- strontium magnesium sulfide (Sr₂MgS₃) (space group P-3m1, trigonal): r2SCAN meta-GGA atomic volume 24.0 Å^3/atom
- BaInP (space group Pnma): DFT-LDA (remark: doubtful: it includes the strain energy of another functional's geometry) formation energy per atom -0.84 eV/atom
- niobium tungsten oxide (NbWO₄) (space group I4₁md, tetragonal), (110) surface, 9.8 Å thick film: PET-OMat-S (machine-learned potential) γ_surf 1.03 J/m2
- Ca2ScPd3As4 (space group P-4m2): r²SCAN+SOC density of states within about 0.4 eV of the Fermi energy 0.366 states/eV per atom
- barium yttrium zinc germanide (BaYZn₂Ge₂) (space group P-3m1, trigonal): optPBE-vdW calculated E_gap 0.00 eV
- Pt₂Se₃Te (space group P2₁/m, monoclinic): DFT-LDA calculated E_gap 0.00 eV
- francium rubidium bromide (FrRb₂Br₃) (space group P-3m1, trigonal), (10-10) surface, 17.1 Å thick film: HSE06 hybrid DFT calculated E_gap 3.93 eV
- Ca₅Bi₃ intermetallic (space group P6₃/mcm, hexagonal), substitutional As on the Bi site (AsBi), substituted fraction x = 1/12: HSE06 hybrid DFT density of states within about 0.4 eV of the Fermi energy 0.227 states/eV per atom
- Na3Ca2TaO6 (space group Fddd), S substituting for O (site 1 of 2), 1 in 12: SevenNet-l3i5+D3(BJ) (machine-learned potential) ΔE_sub 3.13 eV
- KH₂N (space group P2₁2₁2, orthorhombic), neutral H vacancy (VH), 32-atom supercell, referenced to the pure elements: HSE06 hybrid DFT (remark: doubtful: it includes the strain energy of another functional's geometry) defect formation energy 2.33 eV
- AsP₅ (space group Cm, monoclinic), sheet, 1-layer: rev-vdW-DF2 orientationally averaged effective hole mass (harmonic average) 0.226 m₀
- TaNb₄Se₂S₂ (001) surface (space group C2/m, monoclinic), 20.8 Å thick film: BEEF-vdW (remark: doubtful: it includes the strain energy of another functional's geometry) γ_surf 0.75 J/m2